Computed values

gas-phase dissociative ionization e⁻ + GaCl3(NCMe) → GaCl2(NCMe)⁺ + Cl + 2 e⁻, NCMe: acetonitrile by ωB97M-V//ωB97X-D3(BJ) (remark: not checked against measurements) -> thermochemical threshold energy at 0 K 10.73 eV
[VO2F2]⁻(aq), tetrahedral coordination, spin singlet by B3LYP-D4/C-PCM with no outer waters -> bond length from V to F 1.796 Å, bond length from V to oxo 1.615 Å
monoclinic Hf0.5Zr0.5O2, space group P21/c, doped with beryllium (9.38% of cation sites) and containing 4.69% compensating oxygen vacancies, relaxed lattice parameters and positions (zero stress), one Zr15Hf14Be3O61 SQS, no configurational averaging by r²SCAN (remark: not checked against measurements) -> mean optical permittivity 4.45
tricarbonyl(1,3-cyclohexadiene)ruthenium adsorbed on bare θ-TaN(0001), ending in Ta, molecular adsorbate, areal density 1.12 nm⁻² by rev-vdW-DF2 (remark: the surface is metastable, as it has a lower form) -> shortest bond from adsorbate Ru to surface Ta 2.77 Å
isolated system of one neutral potassium atom and one neutral krypton atom, lowest potential curve found, separated-atom asymptote set to zero by scalar-relativistic MP2 (remark: not checked against measurements) -> interaction energy (0.4 Å apart) 2467.9 eV, interaction energy (0.45 Å apart) 1767.2 eV, interaction energy (0.5 Å apart) 1281.1 eV, interaction energy (0.6 Å apart) 733.4 eV, interaction energy (0.7 Å apart) 460.8 eV, interaction energy (0.8 Å apart) 305.6 eV
AlCl on Mo(321) by RPBE//rev-vdW-DF2 (remark: the same calculation in rev-vdW-DF2 missed its lab check) -> adsorption energy (negative if bound) -3.00 eV, formation energy (against Al(s), HCl(g) and H2(g)) -2.66 eV
gaseous AlMe2Ph, name: dimethyl(phenyl)aluminium by binary-encounter-Bethe (BEB) theory on Hartree-Fock orbitals with an ωB97M-V threshold (remark: not checked against measurements) -> total electron-impact ionization cross section at 70 eV 21.6 Å², total electron-impact ionization cross section at 100 eV 20.7 Å², total electron-impact ionization cross section at 200 eV 16.2 Å², total electron-impact ionization cross section at 500 eV 9.36 Å², total electron-impact ionization cross section at 1000 eV 5.64 Å²
wz-GaN:Zn,Ge with 16.7% Zn and 16.7% Ge as percentages of all cation sites, relaxed lattice parameters and positions (zero stress), one Ga32Zn8Ge8N48 SQS, no configurational averaging by GGA-PBEsol (remark: not checked against measurements) -> static permittivity perpendicular to c (at fixed strain) 10.89, static permittivity along c (at fixed strain) 11.94
paired Sc_Al and V_N at the 180° DW on (10-10) in wz-AlN, zigzag inversion domain boundary (IDB*), charge state q = +1, defect at fractional coordinates (0.333, 0.667, 0) and (0.333, 0.667, -0.5) of the non-polar parent cell, one defect per 93 Å² of wall, planar wall motion by r2SCAN on r2SCAN+rVV10 geometries (remark: not checked against measurements; uncorrected for its images' field, which can attract the wall) -> barrier for the wall to step through the defect (easier direction) 3.070 eV, barrier for the wall to step through the defect (harder direction) 3.373 eV, highest overall climb for the wall to pass the defect (easier direction) 3.374 eV, highest overall climb for the wall to pass the defect (harder direction) 3.596 eV
amorphous Si3N4 with 4.3 NH2 and 4.3 NH per nm², reaction [C6H4N3]* + MoCl5 → Cl* + [C6H4N3]MoCl4 at a full inhibitor layer of benzotriazole (bound by benzotriazole + NH2* → C6H4N3* + NH3; 3.4 per nm²), 1.16 nm² cell, gas at 10 Pa by transition-state theory on optB88-vdW//r2SCAN+rVV10 (remark: not checked against measurements; its edge-sharing tetrahedra may be unusually reactive; one patch of a glass that a learned potential made; the slab has a lower form; with estimated vibrations) -> log10 of the rate constant of desorption of the gaseous product in s⁻¹ (400 °C) 12.8
Cu (space group No. 225), freestanding 4.05 nm thick membrane with (110) surface orientation, made, 32 ML thick by PBEsol on rescaled r2SCAN geometries (remark: not checked against measurements) -> excess energy over the bulk crystal (0 K) 0.066 eV/atom, excess energy per nominal surface area (0 K) 1.87 J/m²
TaN(001)/amorphous Al2O3/TaN(001) with an excess of 4.8 O atoms nm⁻², model's 14 O atoms bonded to one Al and one Ta in the amorphous Al2O3 in a stack by PBEsol on r2SCAN geometries (remark: atoms' shifts narrowly missed their lab check; one small model of the interface; the stack has a lower, rebuilt form; the shift's zero is unsure by a few tenths of an eV) -> mean initial-state O 1s binding-energy shift (relative to the mean line 3 to 5.5 Å from the metal in the amorphous Al2O3) 0.02 eV, lowest initial-state O 1s binding-energy shift (relative to the mean line 3 to 5.5 Å from the metal in the amorphous Al2O3) -0.29 eV, highest initial-state O 1s binding-energy shift (relative to the mean line 3 to 5.5 Å from the metal in the amorphous Al2O3) 0.73 eV
the reaction RhO(cod)* → Rh(cod)* + O* on Rh(211), cod: 1,5-cyclooctadiene by RPBE//rev-vdW-DF2 (remark: this method puts whole depositions too far uphill) -> reaction energy (each species adsorbed separately) -0.59 eV
wurtzite ZnO with Be on 41.7% of the cation sites, stress-free, one quasi-random Zn28Be20O48 cell by r²SCAN (remark: not checked against measurements) -> longitudinal sound speed along c at open circuit 7.45 km/s
m-HfO2, Fe interstitial (Fe_i), charge +3, spin 3/2, about Ci symmetry, nucleus: O with 4 Hf at 2.16 to 2.28 Å, 2.58 Å from the atom with the most spin, mean of 2 alike by HSE06 -> principal ¹⁷O hyperfine value (smallest in size) -2.97 MHz, principal ¹⁷O hyperfine value (middle in size) -3.02 MHz, principal ¹⁷O hyperfine value (largest in size) -9.18 MHz, core-polarization part of the isotropic ¹⁷O hyperfine coupling 1.25 MHz
substitutional N at the O site in a-InGaZnO with In:Ga:Zn = 4:2:3, O site with bonds of 1.88 Å to Ga, 2.05 and 2.06 Å to Zn and 2.41 Å to In before substitution by HSE06 (remark: a learned potential made the glass; not checked against measurements, and a related check on crystals missed; one site in one model) -> transition level above valence band (+1/-1) 1.25 eV
the reaction cyclo[C(CH)CCHCHCH]* → cyclo[C(CH)CCCHCH]* + H* on Si-terminated IrSi(011) (axes b < a < c) by rev-vdW-DF2 (remark: this method missed its lab check) -> activation barrier from the adsorbed reactant 1.22 eV
a-In-Zn-O (cation ratio In:Zn = 1:3), O atom (bonded to 2 In and 2 Zn; 3.92 Å from the defect) at an O vacancy holding one H (charge -1; as H on metal; the missing O was bonded to 1 In and 3 Zn; nearest metals Zn at 1.5 Å, Zn at 2.0 Å, Zn at 2.1 Å, In at 2.1 Å and In at 3.5 Å) by r²SCAN (remark: such values missed their lab check; a learned potential made the glass; it may ionize in a larger cell; metals trap two of the electrons, and in HSE06 such forms are almost never as stable as charge +1; the sign means little, as η is near 1) -> quadrupole coupling C_Q of ¹⁷O 2.54 MHz, field-gradient asymmetry η 0.97
Ga-Nb co-doped m-ZrO2 (P21/c), 6.25 cat% Ga and 6.25 cat% Nb, relaxed lattice parameters and positions (zero stress), one Zr28Ga2Nb2O64 SQS, no configurational averaging by GGA-PBEsol (remark: not checked against measurements) -> shortest edge of the pseudocubic cell 5.105 Å, middle edge of the pseudocubic cell 5.166 Å, longest edge of the pseudocubic cell 5.302 Å
perovskite-structured LaAlO3, (001) film, +1% epitaxial strain, Imma phase by r2SCAN+rVV10 (remark: not checked against measurements) -> share of O in the valence band edge 0.96, share of La in the conduction band edge 0.88, share of O in the conduction band edge 0.12
gas-phase dissociative ionization e⁻ + MoMeCl4 → MoCl4⁺ + CH3 + 2 e⁻ by ωB97M-V//ωB97X-D3(BJ) (remark: not checked against measurements) -> thermochemical threshold energy at 0 K 9.89 eV
solid Rh(acac)(C2H4)2, molecular crystal, space group Pnma, 4 formula units per primitive cell by rev-vdW-DF2 (remark: this method missed its lab check on differences between like compounds; melting and decomposition are ignored; this method overstates metal-organics' vapor pressures, on average over tenfold; this functional's sublimation energies depend on the pseudopotentials) -> log10 of the vapor pressure in Pa (25 °C) -0.9, log10 of the vapor pressure in Pa (50 °C) 0.4, log10 of the vapor pressure in Pa (100 °C) 2.5, log10 of the vapor pressure in Pa (150 °C) 4.1, sublimation temperature at a vapor pressure of 1 Torr 363 K
perovskite SrTiO3:Ca (4 Ca_Sr per 8 f.u.), one quasi-random cell, stress-free, space group Pmm2 by GGA-PBEsol (remark: not checked against measurements) -> lowest zone-center optical phonon (40-atom cell, no LO-TO splitting) 42 cm-1, highest zone-center optical phonon (40-atom cell, no LO-TO splitting) 814 cm-1
heavily aluminum-doped 3C-SiC (F-43m) with 0.926% carbon-site substitution (4.5×10²⁰ cm⁻³), periodic neutral impurities, r2SCAN lattice of the undoped host, spin-orbit coupling neglected by LAK on r2SCAN geometries (remark: not checked against measurements) -> computed change in the band gap on doping (between the host-like band edges) 0.066 eV